First-principles data

compound & space group & theory & bulk elastic modulus [GPa] & experimental value \\
\hline
W5N6 & P63/mcm & r2SCAN+rVV10 & 360 & - \\
V2O5 & Pnnm & r2SCAN+U & 46 & V2O5 (Pmmn): bulk modulus = 50 GPa \\